K3La(PO4)2 (P21/m) was studied in DFT (r2SCAN), where its energy above hull equals 0.0 meV/atom, its cohesive energy equals 5.40 eV/atom and its density equals 3.62 g/cm³.

Pu2(CN2)3 (C2/m) was studied in DFT (r2SCAN), where its distance to the next valence band of its spin equals 0.30 eV.